{"compound": "B2 CaHg", "method": "DFT-r2SCAN", "C44 [GPa]": 30.51, "Poisson's ratio ν_H in the Hill approximation": 0.263, "longitudinal sound speed in the polycrystalline material [km/s]": 3.118, "polycrystalline shear wave velocity [km/s]": 1.768, "elastic Debye temperature θ_D [K]": 196.4}
{"compound": "CuIn2Bi", "space_group": "R3m", "method": "SevenNet-0 (machine-learned potential)", "C44 [GPa]": 7.66, "Poisson's ratio ν_H in the Hill approximation": 0.435, "longitudinal sound speed in the polycrystalline material [km/s]": 2.608, "polycrystalline shear wave velocity [km/s]": 0.884, "elastic Debye temperature θ_D [K]": 102.1}